First-principles data

Crystal & System & Method & Remark & Lower bound of log10 of the TiN(100)-to-Si$_{3}$N$_{4}$ uptake-rate ratio at 150 °C & Lower bound of log10 of the TiN(100)-to-Si$_{3}$N$_{4}$ uptake-rate ratio at 250 °C & Lower bound of log10 of the TiN(100)-to-Si$_{3}$N$_{4}$ uptake-rate ratio at 350 °C & log10(r_TiN(100)/r_Si$_{3}$N$_{4}$) upper bound (150 °C) & log10(r_TiN(100)/r_Si$_{3}$N$_{4}$) upper bound (250 °C) & log10(r_TiN(100)/r_Si$_{3}$N$_{4}$) upper bound (350 °C) \\
\hline
uncovered TiN(100) vs. amorphous Si$_{3}$N$_{4}$ functionalized with NH$_{2}$ at 4.3/nm² and NH at 4.3/nm² & initial uptake of (1-ethyl-1,4-cyclohexadiene)(ethylbenzene)ruthenium after the inhibitor 3-hexyne (100 Pa; a full layer wherever it stays), precursor at 10 Pa & transition-state theory on rev-vdW-DF2//r2SCAN+rVV10 (no better than guessing on published processes) & this method missed its lab check on sticking probabilities; first steps on ideal surfaces, not a film's selectivity; one patch of a glass that a learned potential made; the limits are for a further step that takes 1 s or no time; the slab has a lower form; this approach missed its lab check on selectivity; uptake on Si3N4 is rough; uptake on TiN(100) may be too low & 5.5 & 4.7 & -21.0 & 11.6 & 8.9 & -18.0 \\